DFT results

We ran r2SCAN+rVV10 on a lone Mg ad-atom directly on AlN(10-10), with no layer in between and found that its shortest distance to an N atom at the transition state of the lowest-barrier hop is 2.17 Å, its zTS − z_top(clean) for the lowest-barrier hop is 1.61 Å, its Bader partial charge at the lowest-barrier hop's transition state is 0.90 e and its magnitude of the adatom's Hirshfeld spin moment at the transition state of the lowest-barrier hop is 0.11 μB.